Crystal; System; Functional; Remark; Standard Gibbs energy change at 25 °C [kJ/mol]
the aqueous conversion of [Zn(C4H4O6)(H2O)5] (octahedral, singlet, ligand bound by 1 carboxyl O, protonated at alcohol O ×2) to [Zn(C4H4O6)(H2O)3] (octahedral, singlet, ligand bound by 1 alcohol OH and 2 carboxyl O, protonated at alcohol O and coordinated alcohol O); "balanced by liquid water; ligand, in any protonation state: L-tartrate"; r2SCAN-D4/SMD//B3LYP-D4 with no outer waters; not checked against measurements; 2.0
aqueous conversion of [Sn(C5H7O2)(H2O)2]⁺ (distorted seesaw, singlet, ligand bound by 2 carbonyl O) to [Sn(C5H7O2)(H2O)]⁺ (trigonal pyramidal, singlet, ligand bound by 2 carbonyl O); "balanced by liquid water; ligand, in any protonation state: acetylacetonate"; PBE0-D3(BJ)/SMD//B3LYP-D4 with no outer waters; not checked against measurements; 3.3
the aqueous conversion of [RuO2F3(H2O)]⁻ (distorted octahedral, triplet) to [RuO2F3]⁻ (trigonal bipyramidal, singlet); balanced by liquid water; LC-ωPBE-D3(BJ)/SMD//B3LYP-D4 with no outer waters; not checked against measurements; 13.4
conversion of singlet distorted octahedral [MoO2F(OH)(H2O)2] to singlet trigonal bipyramidal [MoO2F(OH)(H2O)] in aqueous solution; water gained or lost referenced to the liquid; PBE0-D3(BJ)/SMD//B3LYP-D4 with no outer waters; not checked against measurements; 3.5
aqueous conversion of [Ga(C6H4O2)(OH)(H2O)3] (octahedral, singlet, ligand bound by 2 phenolic O) to [Ga(C6H5O2)(OH)2(H2O)] (tetrahedral, singlet, ligand bound by 1 phenolic O, protonated at phenolic O); "balanced by liquid water; ligand, in any protonation state: catecholate"; PBE0-D3(BJ)/SMD//B3LYP-D4 with no outer waters; not checked against measurements; 12.7
the aqueous conversion of [Cu(C2HO4)(H2O)5]⁺ (octahedral, doublet, ligand bound by 1 carboxyl O, protonated at carboxyl O) to [Cu(C2HO4)(H2O)3]⁺ (square pyramidal, doublet, ligand bound by 2 carboxyl O, protonated at carboxyl O); "balanced by liquid water; ligand, in any protonation state: oxalate"; ωB97M-V/SMD//B3LYP-D4 with no outer waters; not checked against measurements; -0.4
aqueous conversion of [Mg(OH)2(H2O)4] (distorted octahedral, singlet) to [Mg(OH)2(H2O)2] (tetrahedral, singlet); water gained or lost referenced to the liquid; r2SCAN-D4/SMD//B3LYP-D4 with no outer waters; not checked against measurements; -5.0
aqueous conversion of [Ni(C2H4NO2)(H2O)4]⁺ (octahedral, triplet, ligand bound by 1 O on N and 1 carbonyl O, protonated at amide N) to [Ni(C2H4NO2)(H2O)5]⁺ (octahedral, triplet, ligand bound by 1 carbonyl O, protonated at amide N); "balanced by liquid water; ligand, in any protonation state: acetohydroxamate"; LC-ωPBE-D3(BJ)/SMD//B3LYP-D4 with no outer waters; "not checked against measurements; a structure keeps a stray imaginary mode"; 33.7
aqueous conversion of [Ni(NO3)3(H2O)3]⁻ (octahedral, triplet, ligand bound by 3 O) to [Ni(NO3)3(H2O)]⁻ (octahedral, triplet, ligand bound by 5 O); "balanced by liquid water; ligand, in any protonation state: nitrate"; ωB97M-V/SMD//B3LYP-D4 with no outer waters; not checked against measurements; 8.0
aqueous conversion of [SbF(OH)2(H2O)] (seesaw, singlet) to [SbF(OH)2] (trigonal pyramidal, singlet); water gained or lost referenced to the liquid; ωB97M-V/SMD//B3LYP-D4 with no outer waters; not checked against measurements; -7.7
aqueous conversion of [TiCl(OH)4(H2O)]⁻ (octahedral, singlet) to [TiOCl(OH)2]⁻ (tetrahedral, singlet); water gained or lost referenced to the liquid; ωB97M-V/SMD//B3LYP-D4 with 12 explicit outer waters and a learned potential's vibrations; "not checked against measurements; unsure by about 10 kJ/mol"; 19.0
coordination change from octahedral [Sn(OH)5(H2O)]⁻ to trigonal bipyramidal [Sn(OH)5]⁻ in aqueous medium (spin multiplicity 1 for both); water gained or lost referenced to the liquid; PBE0-D3(BJ)/SMD//B3LYP-D4 with no outer waters; not checked against measurements; -7.2